Computed values

the gas-phase dissociative electron attachment e⁻ + nBuOH → nPr + CH2OH⁻, parent molecule: 1-butanol | r2SCAN-D4//ωB97X-D3(BJ) (remark: not checked against measurements) | thermodynamic threshold energy at 0 K: 3.67 eV
RhSn₂ (space group Cmce), structure optimized with r2SCAN, axes chosen so that a > c > b | LAK + Boltzmann transport with a constant relaxation time (remark: the same calculation in r2SCAN missed its lab check on Hall coefficients for a constant mean free path; so anisotropic that a polycrystal's value can lie far from the mean) | ordinary Hall coefficient for B ∥ a and ωcτ ≪ 1 at 295 K (RH < 0 for electrons): -3.01 ×10⁻¹⁰ m³/C | ordinary Hall coefficient R0 at 295 K in a weak field parallel to b (negative for electron-like carriers): 6.52 ×10⁻¹⁰ m³/C | ordinary Hall resistivity per unit field ρH/B at 295 K for weak B along c (negative for electron-like conduction): 3.32 ×10⁻¹⁰ m³/C | orientationally averaged weak-field ordinary Hall coefficient at 295 K: 2.27 ×10⁻¹⁰ m³/C
Hf-substituted perovskite SrTiO₃ (1 Hf on Ti sites per 4 formula units), stress-free, space group P1, pseudocubic axes a ≤ b ≤ c | GGA-PBEsol (remark: not checked against measurements) | cell parameter a: 3.921 Å | b-axis lattice constant: 3.926 Å | c-axis length: 3.979 Å | V/f.u.: 61.24 Å³ | avg. ∠M–X–M (X = anion linking MX₆ octahedra): 166.6 ° | maximum absolute deviation of the lattice angles α, β, γ from 90°: 0.1 °
HfO2 (space group Pca21), vacancy of Hf next to a vacancy of O, charge -3, spin 1/2, on the O site with 3 Hf at a mean 2.10 Å, about C1 symmetry, nucleus: Hf with 7 O at 2.04 to 2.27 Å, 3.52 Å from the atom with the most spin | HSE (remark: hardly checked against measurements for such a metal; the electron may be partly the host's own; the orbital term is left out, and may be large; the isotropic part lacks core polarization) | isotropic hyperfine coupling constant of ¹⁷⁷Hf: 28.2 MHz | dipolar ¹⁷⁷Hf hyperfine coupling constant T (A∥ = a_iso + 2T): 0.69 MHz
reaction CH3NCH* → CH3N* + CH* on tetragonal MoSi2(110) | non-spin-polarized r2SCAN+rVV10//rev-vdW-DF2 in VASP (remark: the same calculation in rev-vdW-DF2 missed its lab check; these minima needn't be the lowest) | forward barrier height from the neighbouring reactant-side minimum to the transition state: 1.291 eV | barrier of the reverse reaction from the nearest minimum on the product side of the transition state: 2.116 eV
amorphous InGaZnO4 of low density (4.75 g/cm³), In atom (neighbours O at 2.07, 2.15 and 2.23 Å; nearest metal Zn at 3.19 Å; 2.91 Å from the defect) with the most spin in its sphere at an O vacancy holding one H (charge 0; as H on metal; the missing O was bonded to 2 In, 1 Ga and 1 Zn; nearest metals Zn at 2.0 Å, Ga at 2.2 Å, In at 2.6 Å, In at 2.9 Å and Ga at 3.2 Å) | LAK on r2SCAN geometries (remark: a learned potential made the glass; this form is never the stable one in HSE06) | s-orbital spin population in the atom's PAW sphere: 0.224 electrons | p component of the local spin magnetization in the PAW sphere: 0.084 electrons | l = 2 spin population in the atom's PAW augmentation sphere: -0.006 electrons
Al(Me-amd)(CH3)2 adsorbed on Ru(10-11), Me-amd: N,N'-dimethylacetamidinate | rev-vdW-DF2 (remark: some starts fell apart, so it may be short-lived) | nearest-neighbour Al_ads–Ru_surf distance: 2.49 Å | nearest-neighbour C_ads–Ru_surf distance: 2.15 Å | nearest-neighbour H_ads–Ru_surf distance: 1.85 Å | nearest-neighbour N_ads–Ru_surf distance: 2.10 Å | longest intra-adsorbate Al-C bond length: 2.31 Å | length of the C–H bond in the adsorbed state: 1.18 Å
loss of one H atom from adsorbed CH₂CH₂I to the Ni(111) surface, leaving CH₂CHI* and H* | r2SCAN+rVV10//rev-vdW-DF2 (remark: the same calculation in rev-vdW-DF2 missed its lab check; the path may rise further; only an estimate, as no saddle converged; a reactant or product has no intact minimum; further bonds break past the saddle) | forward barrier Ea,fwd, referenced to the adsorbed reactant: 0.04 eV
amorphous Ta₂O₅ film surface with an areal OH density of 4.7/nm², HfCl4 adsorbed on a full inhibitor layer of butylphosphonic acid (bound by BuPO3H2 + OH* → PC4H10O3* + H2O; 4.7 per nm²), simulation cell cross-section 1.27 nm² | r2SCAN+rVV10 (remark: not checked against measurements; one patch of a glass that a learned potential made; the slab has a lower form) | adsorption energy for molecular (undissociated) adsorption, negative if favorable: -0.50 eV
hydroxylated rutile SnO2(110), with 4.7 terminal OH and 4.7 bridging OH per nm², surface O atom (bonded to Sn, and to Si of the adsorbate; accepting an H bond from O; level with the adsorbate-free surface's top heavy atom) beside the adsorbed product of the step O-H* + SiMe3(NMe2) → O-SiMe3* + HNMe2, surface concentration Γ = 0.78 nm⁻² | r2SCAN on r2SCAN+rVV10 geometries (remark: the product may have lower forms) | Bader charge on O in the ground state: -1.48 e | Bader charge of O with the core hole (hole charge included): -0.87 e
gaseous TiCp2(NEt2)2 | PBE0-D3(BJ) | molecular dipole: 0.13 D | E_HOMO: -5.13 eV | calculated ε_LUMO − ε_HOMO: 4.05 eV | E_ZPE: 1181.3 kJ/mol | molar entropy under standard conditions of pressure, 298 K: 640 J/(mol K) | strongest IR band position (harmonic): 823 1/cm
vitreous Si₂N₂O, reaction Si-O + HF → Si-F + H-O of one molecule with one Si-O bond, at one 1.68 Å bond picked for a low product, with the attacked Si bonded to 3 O and 1 N, and the leaving O to 2 Si at an angle of 89° to the bond, in the product | r2SCAN+rVV10 (remark: a learned potential made the glass; other bonds change too; the molecule splits at another bond first) | r(Si_attacked–O_leaving): 3.65 Å | distance from the molecule-derived F to the attacked Si site: 1.60 Å | r(F_mol···H_transferred): 4.36 Å | O(leaving)–H(transferred) distance: 0.97 Å
gas-phase formation of Al(NH₂NH)(CH₃)Cl and CH₄ from Al(CH₃)₂Cl and N₂H₄ by protonolysis | PBE0-D3(BJ)//ωB97X-D3(BJ) (remark: the same calculation in ωB97M-V missed its lab check on activation energies) | enthalpy barrier at 298 K with respect to the free reactants on the singlet potential energy surface: 2.5 kJ/mol
Sc-doped wurtzite GaN with Sc on 25% of cation sites, filling adjacent (0001) planes one after another, unstrained single-domain Ga₃₆Sc₁₂N₄₈ supercell | r²SCAN (remark: not checked against measurements) | C11: 309 GPa | C12: 119 GPa | C13: 105 GPa | C33: 320 GPa | C44: 55 GPa
reaction of adsorbed AlCl with adsorbed H to form adsorbed Al and adsorbed HCl on Al-terminated Al₃Ta(110) | r2SCAN+rVV10//rev-vdW-DF2 (remark: this method puts whole depositions too far uphill) | reaction energy with each species adsorbed separately: 1.10 eV
LaAuIn (space group P-62m), r2SCAN structure | r2SCAN+SOC | Fermi velocity averaged over the Fermi surface: 4.17 ×10⁵ m/s
quartz (O₂Si) (space group P3₂21), complex formed by a H interstitial defect and a substitutional Hf impurity at the Si site (Hᵢ–Hf_{Si}), μ_tot(q = 0) = 1 μB, μ_tot(q = -1) = 0 μB, q = -1 in a metastable atomic configuration | HSE (remark: one charge is never the lowest (negative U)) | charge-state transition level (1-/0) referenced to the VBM: 4.42 eV | charge-state transition level (1-/0) under the CBM: 3.40 eV
pristine Pt(111), inhibitor layer of trimethoxy(propyl)silane (bound by Si(nPr)(OMe)3 → SiC6H15O3* + ½ H2), simulation cell cross-section 1.67 nm² | rev-vdW-DF2//r2SCAN+rVV10 (remark: r2SCAN+rVV10 missed its lab check on layers' densities and losses) | areal density at saturation (limit: no sites left, or further molecules bound more than 0.5 eV less strongly than the first): 1.8 molecules per nm²
H-terminated Si(111) (one H per top-layer Si atom), O atom (in Cl2HMoO2; bonded to Mo, and to 2 Si of the surface) of reacted MoO2Cl2 (split into Cl2MoO (on H and Si) and O (on Si)), surface concentration Γ = 0.87 nm⁻² | r2SCAN ΔSCF on r2SCAN+rVV10 geometries (remark: not checked against measurements; other products may be lower) | chemical shift ΔEb of the oxygen 1s binding energy relative to oxygen bonded to molybdenum in MoO₂Cl₂ vapour: -1.84 eV | O 1s initial-state shift vs. Mo-bound O in MoO₂Cl₂(g): -0.48 eV | final-state contribution to the O 1s core-level shift relative to O bonded to Mo in gas-phase MoO₂Cl₂: -1.36 eV
NH₂/NH-terminated amorphous Si₃N₄ (4.3 NH₂/nm², 4.3 NH/nm²), reaction Mo(CO)6 → MoC6O6(NH2)* (in which the surface's Si-N bond parts, with what it took from the surface in brackets) at a full inhibitor layer of trichloro(propyl)silane (bound by Si(nPr)Cl3 + H* → SiC3H7Cl2* + HCl; 2.6 per nm²), cell footprint 1.16 nm², gas pressure set to 10 Pa | transition-state theory on HSE06-D3(BJ)//r2SCAN+rVV10 (remark: not checked against measurements; a higher saddle may lie on the way; an unconfirmed saddle; its edge-sharing tetrahedra may be unusually reactive; one patch of a glass that a learned potential made; the product can fall back, so it assumes a further step that takes 1 s; the slab has a lower form; with estimated vibrations) | log₁₀ of the net reaction rate per surface site (s⁻¹) at 150 °C, side reactions ignored: -32.1 | log₁₀ of the net reaction rate per surface site (s⁻¹) at 250 °C, side reactions ignored: -26.2 | log₁₀ of the net reaction rate per surface site (s⁻¹) at 350 °C, side reactions ignored: -23.7
HfCp(NMe2)3 adsorbed on bare NiSi(010), in the setting Pnma, whose b is the shortest axis, coverage 0.44 × 10¹⁴ cm⁻², molecular state | r2SCAN+rVV10 (remark: not checked against measurements; the thin slab distorts; the surface is metastable, as it has a lower form) | adsorption energy (negative if bound): -2.39 eV
gas-phase dissociative ionization e⁻ + As(tBu)Cl2 → AsCl2 + tBu⁺ + 2 e⁻ | PBE0-D3(BJ)//ωB97X-D3(BJ) (remark: not checked against measurements) | thermodynamic threshold energy at 0 K: 9.09 eV
In-Ga-Zn oxide (amorphous, 1:3:6 metal atomic ratio), O atom (neighbours Ga at 1.83 Å (which has 3 O), Ga at 2.04 Å (5 O), In at 2.17 Å (5 O), Zn at 2.39 Å (5 O); 3.08 Å from the defect) at an O vacancy (charge +1; the missing O was bonded to 2 Ga and 1 Zn; nearest metals Ga at 1.7 Å, Ga at 1.8 Å, Zn at 2.6 Å, Zn at 3.2 Å and Ga at 3.3 Å) | HSE06 on r2SCAN geometries (remark: not checked against measurements; a learned potential made the glass; this form is never the stable one in HSE06) | isotropic ¹⁷O hyperfine constant a_iso: -19.2 MHz | principal ¹⁷O hyperfine coupling constant of smallest magnitude: -5.7 MHz | principal value of A(¹⁷O) with the second-largest magnitude: -6.1 MHz | ¹⁷O hyperfine principal value (largest in magnitude): -45.8 MHz
Al₅Mo (space group R3̄c) | RPBE (remark: not checked against measurements) | E_f(Schottky) per formula unit, defects at infinite separation: 4.90 eV | antisite defect pair formation energy in the dilute limit, without binding energy: 2.97 eV | Al Frenkel pair formation energy for well-separated defects: 5.06 eV
substitutional H on an O site in amorphous indium gallium oxide (In/Ga = 1/1) | HISS (remark: a learned potential made the glass; not checked against measurements; some of its traps are shallow in r2SCAN, and may ionise in a larger cell) | standard deviation over sites of the Fermi level at which charge states +1 and -1 have equal formation energy: 0.38 eV | site-to-site variation (standard deviation) of the +1/-1 level, after any energetically favorable hop at each charge: 0.34 eV
interstitial H in a non-crystalline In-Ga-Zn mixed oxide (In:Ga:Zn = 2:1:1 by moles of metal), 171-atom model no. 4 | HSE (remark: a learned potential made the glass; the activation energy is too high, to judge by measurements) | long-range migration barrier from the lowest-energy site, charge state +1: 1.14 eV
O at the (3 4̄ 0)/(2 1̄1 10) Σ75 asymmetric GB (52.2°) of fcc Cu, lowest-lying configuration found, 8.34 solute atoms nm⁻² | GGA-PBEsol (remark: not checked against measurements; a lower structure may exist) | average segregation energy per solute atom, referenced to the solute's most stable site in bulk Cu (negative = bound): -1.27 eV
H–Si bond scission in adsorbed SiH to give adatoms on bromine-precovered Mo(110) (6.2 Br atoms/nm²), cell cross-section 1.12 nm^2 | harmonic transition-state theory on r2SCAN+rVV10//rev-vdW-DF2 (remark: the same calculation in rev-vdW-DF2 missed its lab check on clean surfaces' barriers) | log10(kf/s⁻¹) at 200 °C: 7.8 | log10(kf/s⁻¹) at 300 °C: 8.8 | log10(kf/s⁻¹) at 400 °C: 9.5 | log10 of the reverse rate constant in s⁻¹ at 300 °C, per site at unit coverages: 7.8
amorphous In-Zn-O with In:Zn = 1:3, In atom (bonded to 6 O at 2.09 to 2.58 Å), defect-free, melt-quenched sample 1 | r2SCAN with semicore states (remark: such values missed their lab check, which had only other elements; a learned potential made the glass) | ¹¹⁵In quadrupole coupling C_Q (eQV_zz/h): 296 MHz
wurtzite ZnO (space group P63mc), Cu on Zn's site next to F on O's site, charge +1, Cs symmetry, local vibrational mode: the 2nd highest of 2, in a phonon gap | r²SCAN (remark: its lab check passed, but had no case like this) | harmonic vibrational frequency: 289 1/cm
Cu adatom on bare TiN(100), unreacted adsorbed state | r2SCAN+rVV10 (remark: this method missed its lab check) | E_bind vs. free atom (> 0 if bound): 1.95 eV
bare W(110) versus amorphous Si3N4 with 4.3 NH2 and 4.3 NH per nm², initial uptake of tetrakis(dimethylamido)hafnium after the inhibitor butyl(dimethylamino)dimethylsilane (100 Pa; a full layer wherever it stays), precursor at 10 Pa | transition-state theory on rev-vdW-DF2//r2SCAN+rVV10 (no better than guessing on published processes) (remark: this method missed its lab check on sticking probabilities; first steps on ideal surfaces, not a film's selectivity; one patch of a glass that a learned potential made; the slab has a lower form; this approach missed its lab check on selectivity; uptake on W(110) may be too high) | log10 of the uptake rate ratio of W(110) to Si₃N₄ at 150 °C: -15.5 | log10 of the uptake rate ratio of W(110) to Si₃N₄ at 250 °C: -12.6 | log10 of the uptake rate ratio of W(110) to Si₃N₄ at 350 °C: -10.5